Computed values

Within PBEsol + defect scattering theory, substitutional Mn in Ir (No. 225) (remark: spin-orbit coupling would change it; the functionals differ widely) is found to have a residual resistivity per atomic percent in the dilute limit of 1.57 μΩ cm per at.%.
Within HISS, F occupying the oxygen site in amorphous 1:1:2 In-Ga-Zn oxide (O site, original bond lengths 1.97 Å (Zn) and 2.12, 2.17, 2.30 Å (In)) (remark: a learned potential made the glass; not checked against measurements; one site in one model) is found to have a reaction energy for filling the oxygen vacancy with ½F2 (charge state 0 → +1, Fermi level at the CBM, negative if favorable) of -4.08 eV and a reaction energy for filling the oxygen vacancy with ½F2 (charge state +2 → +1, Fermi level at the CBM, negative if favorable) of -4.50 eV.
Interstitial Ag in Ta (Im-3m) was studied in RPBE on r2SCAN geometries (remark: not checked against measurements), where its solution energy of Ag relative to bulk Ag equals 5.22 eV.
Within LC-ωPBE-D3(BJ)/SMD//B3LYP-D4, Si-Si scission by H2O(l) (Si model cluster: Si(SiH3)2(OH)-SiH3) (2 additional explicit water molecules, pure water, direct pathway without an adduct) (remark: this method missed its lab check; the change with temperature is unreliable) is found to have a log10 of the Eyring rate constant per bond (s⁻¹) in pure water at 80 °C of -8.6 and a log10 of the Eyring rate constant per bond (s⁻¹) in pure water at 160 °C of -6.3.
Within r2SCAN, diffusion of the Ir vacancy along the metastable form of the coincidence interface of IrAl(110) with O-terminated α-quartz SiO2(0001) (coincidence-site match of 10:6 surface cells, θ = 0°, SiO2 strain 1.4%, -0.6%) (remark: this method missed its lab check; an idealized interface; the clean interface may be only metastable) is found to have a migration barrier along [001] of 3.44 eV, a migration barrier along [1-10] of 2.65 eV, a migration barrier along the easiest direction, referenced to bulk of -2.12 eV and a migration barrier in the easiest direction minus the bulk's, plus the segregation energy of -3.11 eV.
an O vacancy decorated with NH near the interface of amorphous HfO2 on amorphous InGa3Zn2O8 (at a depth of 0.2 Å in amorphous HfO2 from interface 1) was studied in TASK (remark: one site in one model; a metastable level in HSE06; the passivant doesn't stay bonded at the defect; includes a wider rearrangement of the stack; the same calculation in HSE06 missed its lab check), where its Et − Ev (+3/+2), a-InGa3Zn2O8 equals 1.64 eV.
Within PBEsol, polar orthorhombic (Pca21) HfO2 with Sc on 6.25% of the cation sites and F on 3.12% of the anion sites (stress-free, one quasi-random Hf30Sc2O62F2 cell) (remark: not checked against measurements) is found to have an average ion-clamped dielectric constant ε∞ of 5.06.
Within r2SCAN, monoclinic (P21/c) HfO2 (clamped to the polar phase's (101) plane at -1% biaxial strain, in its own lowest orientation) (remark: not checked against measurements; the monoclinic phase is strongly distorted; functionals disagree widely) is found to have a mean strain-clamped static permittivity, electronic plus ionic of 54.1, a static permittivity normal to the film (at fixed strain, with its long axis at about 45° to the film's normal, its twofold axis in the film's plane and the normal within its acute angle) of 31.2, an ε_min^S (static, smallest principal value) of 16.2, an intermediate principal value of the clamped static dielectric tensor of 27.8 and a maximum principal value of the clamped static dielectric tensor (constant strain) of 118.4.
Within r2SCAN+SOC + Boltzmann transport with a constant mean free path, BiPtTe (P213) (r2SCAN structure) (remark: the same calculation in r2SCAN missed its lab check; without dispersion, so weakly bound layers or chains may lie too far apart; the mean Hall coefficient's sign depends on the scattering that is assumed) is found to have an initial slope dρ_H/dB of the ordinary Hall resistivity at 295 K (negative if electron-like) of 0.442 ×10⁻¹⁰ m³/C.
gaseous TeF⁺ (triplet, cation of: tellurium monofluoride) was studied in PBE0-D3(BJ)//ωB97X-D3(BJ) (remark: the singlet is spin-contaminated, so the true gap is probably about twice this), where its singlet–triplet electronic energy gap (ES − ET) equals 0.36 eV.
Within PBEsol ΔSCF on r2SCAN+rVV10 geometries, an N atom (in C5H9N2, which has no bond to the surface; bonded to 3 C; one of 2 alike) of reacted 1,3-dimethylimidazol-2-ylidene (turned into C5H9N2 (with H from the slab, with no bond to the surface)) on (101) face of alpha-cristobalite SiO2 carrying 4.9 hydroxyls per square nanometre as single silanols (0.61 nm⁻² coverage) (remark: not checked against measurements; other products may be lower) is found to have a core-level N 1s binding-energy shift (relative to N bonded to 3 C in gaseous IMe) of 1.76 eV.
gaseous Ni(EtCp)(OH) (name: (ethylcyclopentadienyl)(hydroxo)nickel) was studied in ωB97M-V without VV10//ωB97X-D3(BJ) (remark: not checked against measurements), where its static electronic polarizability (αxx + αyy + αzz)/3 equals 15.7 Å3.